According to r2SCAN+U, the (110) surface of AlWO₅ (#15) (on: anion) has an anion-site hydrogen adsorption energy ΔE_ads of -3.02 eV.
According to r²SCAN, the (0001) surface of Y₆MoO₁₂ (#148) has an anion-site hydrogen adsorption energy ΔE_ads of -0.50 eV.
At the r2SCAN+U level, the (001) surface of CrTi23O48 (P1) (on: anion) shows an anion-site hydrogen adsorption energy ΔE_ads of -1.34 eV.
At the r2SCAN+U with 2 eV on V level, the (100) surface of Sr₈AlV₃O₁₆ (#12) (on: anion, u: V 2) shows an anion-site hydrogen adsorption energy ΔE_ads of -1.27 eV.
At the r2SCAN+U level, the (100) surface of MoO₃ (#33) (on: anion) shows an anion-site hydrogen adsorption energy ΔE_ads of -1.19 eV.
According to r²SCAN, the (001) surface of Ag₂UW₂O₁₀ (#62) has an anion-site hydrogen adsorption energy ΔE_ads of -0.46 eV.
According to r²SCAN, the (110) surface of Gd₂CrMo₂O₁₂ (#32) (on: anion) has an anion-site hydrogen adsorption energy ΔE_ads of -0.89 eV.
According to r²SCAN, the (112̄0) surface of Ca₃Co₂O₆ (#167) (on: anion) has an anion-site hydrogen adsorption energy ΔE_ads of -0.85 eV.